DFT results

Compound & System & Method & Remark & Log10 of the rate constant of the reaction from the adsorbed state in s⁻¹ (250 °C) \\
\hline
pristine TiN(100) & reaction Ru(EtCp)(dmpd) → Ru(EtCp)* + dmpd* (Ru(EtCp)(dmpd) = (2,4-dimethylpentadienyl)(ethylcyclopentadienyl)ruthenium) at a full inhibitor layer of aniline (bound by aniline → C6H6N* + ½ H2; 4.5 per nm²), in-plane cell area 1.78 nm², pressure of the gas 10 Pa & transition-state theory on optB88-vdW//r2SCAN+rVV10 & not checked against measurements; a surface atom is drawn up, over an unknown barrier; from a constrained structure, not a true saddle; its electronic state is in doubt; with estimated vibrations & -47.7 \\